Simulation summary

the reaction SiCl2I2* → SiCl2I* + I* on Si-terminated TiSi(210) (axes b < c < a) | harmonic transition-state theory on r²SCAN+rVV10//rev-vdW-DF2 (remark: the same calculation in rev-vdW-DF2 missed its lab check on barriers; an adsorbate has partly split; the barrier may be too low, as DFT didn't follow the whole path; it probably has a faster way to split) | log10 of the forward rate constant in s⁻¹ (200 °C) 11.8 | log10 of the forward rate constant in s⁻¹ (300 °C) 11.9 | log10 of the forward rate constant in s⁻¹ (400 °C) 12.0
reaction MoCpCl2* → MoCpCl* + Cl* on Mo(110) | harmonic transition-state theory on r²SCAN+rVV10//rev-vdW-DF2 (remark: the same calculation in rev-vdW-DF2 missed its lab check on barriers; the saddle has no imaginary mode on a rigid slab; the saddle is mainly another motion than the bond's breaking) | log10 of the forward rate constant in s⁻¹ (200 °C) 9.6 | log10 of the forward rate constant in s⁻¹ (300 °C) 10.0 | log10 of the forward rate constant in s⁻¹ (400 °C) 10.3 | log10 of the backward rate constant in s⁻¹ (300 °C, per site at unit coverages) 3.5
the reaction SiBrI* → SiBr* + I* on Si-terminated tetragonal WSi2(112) | harmonic transition-state theory on optB88-vdW//rev-vdW-DF2 (remark: the same calculation in rev-vdW-DF2 missed its lab check on barriers; the saddle is mainly another motion than the bond's breaking) | log10 of the forward rate constant in s⁻¹ (200 °C) 11.5 | log10 of the forward rate constant in s⁻¹ (300 °C) 11.6 | log10 of the forward rate constant in s⁻¹ (400 °C) 11.7 | log10 of the backward rate constant in s⁻¹ (300 °C, per site at unit coverages) 9.1
the reaction CHCHCHCHCHO* + O* → CHCHCHCHCO* + OH* on Rh(111) | harmonic transition-state theory on r²SCAN+rVV10//rev-vdW-DF2 (remark: the same calculation in rev-vdW-DF2 missed its lab check on barriers; a lower path, on which other bonds change too, may exist; the slab's lower magnetic state isn't used) | log10 of the forward rate constant in s⁻¹ (200 °C, per site at unit coverages) -3.8 | log10 of the forward rate constant in s⁻¹ (300 °C, per site at unit coverages) -0.7 | log10 of the forward rate constant in s⁻¹ (400 °C, per site at unit coverages) 1.5 | log10 of the backward rate constant in s⁻¹ (300 °C, per site at unit coverages) -3.0
the reaction cyclo[CH(SiH3)CHCHCHCH]* → cyclo[CH(SiH2)CHCHCHCH]* + H* on Si-terminated tetragonal MoSi2(112) | harmonic transition-state theory on r²SCAN+rVV10//rev-vdW-DF2 (remark: the same calculation in rev-vdW-DF2 missed its lab check on barriers) | log10 of the forward rate constant in s⁻¹ (200 °C) -0.4 | log10 of the forward rate constant in s⁻¹ (300 °C) 1.7 | log10 of the forward rate constant in s⁻¹ (400 °C) 3.1 | log10 of the reaction probability per collision from the gas (300 °C) -1.5
dissociation of adsorbed CH$_3$NH into adsorbed CH$_2$NH and H on Cu(111) | harmonic transition-state theory on r²SCAN+rVV10//rev-vdW-DF2 (remark: the same calculation in rev-vdW-DF2 missed its lab check on barriers) | log10 of the forward rate constant in s⁻¹ (200 °C) 3.0 | log10 of the forward rate constant in s⁻¹ (300 °C) 4.8 | log10 of the forward rate constant in s⁻¹ (400 °C) 6.1 | log10 of the backward rate constant in s⁻¹ (300 °C, per site at unit coverages) 6.8
dissociation of adsorbed CHC(CF$_3$)O into adsorbed CC(CF$_3$)O and H on Ru(0001) | harmonic transition-state theory on RPBE//rev-vdW-DF2 | log10 of the forward rate constant in s⁻¹ (200 °C) 8.8 | log10 of the forward rate constant in s⁻¹ (300 °C) 9.6 | log10 of the forward rate constant in s⁻¹ (400 °C) 10.2 | log10 of the backward rate constant in s⁻¹ (300 °C, per site at unit coverages) 7.7
Ta(CH$_3$O)$_2$(NH$_3$)* isomerization to Ta(CH$_3$OH)(CH$_3$O)(NH$_2$)* on ε-TaN(10-11) (N termination) | harmonic transition-state theory on optB88-vdW//rev-vdW-DF2 (remark: the same calculation in rev-vdW-DF2 missed its lab check on barriers) | log10 of the forward rate constant in s⁻¹ (200 °C) 0.4 | log10 of the forward rate constant in s⁻¹ (300 °C) 2.5 | log10 of the forward rate constant in s⁻¹ (400 °C) 4.0 | log10 of the backward rate constant in s⁻¹ (300 °C) 6.4